First-principles data

1. InCuAgPd₂ (space group R3m, #160): PBEsol+DMFT maximum dynamically screened moment of a d shell in the paramagnetic state 0.012 μB, largest equal-time local magnetic moment of any d shell 0.643 μB
2. Ni₂InBiO₆ (space group R3, #146): PBEsol+DMFT (remark: doubtful: the run may have ended in a false, metastable or unconverged electronic or spin state) maximum dynamically screened moment of a d shell in the paramagnetic state 1.021 μB, largest equal-time local magnetic moment of any d shell 1.504 μB
3. MnHf₆As₂ (space group P6̄2m, #189), Si_As, 1 in 6: PBEsol+DMFT maximum dynamically screened moment of a d shell in the paramagnetic state 0.784 μB, largest equal-time local magnetic moment of any d shell 2.107 μB
4. Cr2GaC MAX phase (space group P63/mmc), Na substituting for Cr, 1 in 16: PBEsol+DMFT maximum dynamically screened moment of a d shell in the paramagnetic state 0.683 μB, largest equal-time local magnetic moment of any d shell 2.076 μB